Simulation summary

compound  symmetry  functional  result
monoclinic CsSb2F7  C2/c  an optimally tuned hybrid (PBE-based, with a spin-orbit correction)  calculated lowest direct band gap minus fundamental band gap from the optimally tuned hybrid 0.05 eV
monoclinic Ca2Sn3O8  C2/m  an optimally tuned hybrid (PBE-based, with a spin-orbit correction)  calculated lowest direct band gap minus fundamental band gap from the optimally tuned hybrid 0.28 eV
tetragonal Cu2MoSe4  I-42m  an optimally tuned hybrid (PBE-based, with a spin-orbit correction)  calculated lowest direct band gap minus fundamental band gap from the optimally tuned hybrid 0.26 eV
orthorhombic CaSc2O4  Pnma  an optimally tuned hybrid (PBE-based)  calculated lowest direct band gap minus fundamental band gap from the optimally tuned hybrid 0.00 eV; tuned short-range Hartree–Fock exchange fraction 27.3 %; spread of the WF selected for tuning 1.10 Å²
AgHg2AlS4  I-42m  an optimally tuned hybrid (PBE-based, with a spin-orbit correction)  calculated lowest direct band gap minus fundamental band gap from the optimally tuned hybrid 0.01 eV
orthorhombic ordered Zr0.75Ti0.25O2  Fmm2  an optimally tuned hybrid (PBE-based, with a spin-orbit correction)  calculated lowest direct band gap minus fundamental band gap from the optimally tuned hybrid 0.07 eV
triclinic Ba2V2O7  P-1  an optimally tuned hybrid (PBE-based, with a spin-orbit correction)  calculated lowest direct band gap minus fundamental band gap from the optimally tuned hybrid 0.02 eV
cubic ZrO2  -  an optimally tuned hybrid (PBE-based, with a spin-orbit correction)  calculated lowest direct band gap minus fundamental band gap from the optimally tuned hybrid 0.40 eV
Mg6Ge2Si  Immm  an optimally tuned hybrid (PBE-based, with a spin-orbit correction)  calculated lowest direct band gap minus fundamental band gap from the optimally tuned hybrid 0.31 eV
GaPSe2S2  P21/c  an optimally tuned hybrid (PBE-based, with a spin-orbit correction)  calculated lowest direct band gap minus fundamental band gap from the optimally tuned hybrid 0.01 eV
Y4N2S3  C2/m  an optimally tuned hybrid (PBE-based, with a spin-orbit correction)  calculated lowest direct band gap minus fundamental band gap from the optimally tuned hybrid 0.04 eV
tetragonal AgZn2AlO4  I-42m  an optimally tuned hybrid (PBE-based, with a spin-orbit correction)  calculated lowest direct band gap minus fundamental band gap from the optimally tuned hybrid 0.55 eV
rhombohedral ZnScGaO4  R3m  an optimally tuned hybrid (PBE-based, with a spin-orbit correction)  calculated lowest direct band gap minus fundamental band gap from the optimally tuned hybrid 0.00 eV
monoclinic Ga8O5(BO4)(BO3)3  Cm  an optimally tuned hybrid (PBE-based, with a spin-orbit correction)  calculated lowest direct band gap minus fundamental band gap from the optimally tuned hybrid 0.02 eV
delafossite AgAlO2  R-3m  an optimally tuned hybrid (PBE-based, with a spin-orbit correction)  calculated lowest direct band gap minus fundamental band gap from the optimally tuned hybrid 1.29 eV
Hg3WO6  P-1  an optimally tuned hybrid (PBE-based, with a spin-orbit correction)  calculated lowest direct band gap minus fundamental band gap from the optimally tuned hybrid 0.35 eV